Calculated properties

DFT (LDA) run on ZrSnS4 [Imma], (110) surface, 7.7 Å film (remark: doubtful: it includes the strain energy of another functional's geometry) finished: surface formation energy = 0.49 J/m^2
hybrid DFT (HSE06) run on AsNbO₄ [#7], neutral oxygen vacancy defect (site 2 of 4), supercell of 24 atoms finished: computed maximum gap around the Fermi energy = 1.825 eV, computed HOMO-LUMO energy gap ΔE_HL = 1.347 eV
vdW-DF-cx run on Co₃CuAu₄In₄ [#10] (remark: doubtful: it includes the strain energy of another functional's geometry) finished: enthalpy of mixing ΔH_mix from the Imma end members CuAuIn and CoAuIn = -5.252 meV/atom
rev-vdW-DF2 run on BaYZn2Ge2 [P-3m1], (11-20) surface, 6.4 Å film finished: density of states within about 0.2 eV of the Fermi energy = 0.516 states/eV per atom